DFT results

When an atomically thin sheet of Pd2Pt2Br7Cl is calculated with LDA (remark: doubtful), the ionisation energy is 6.1 eV.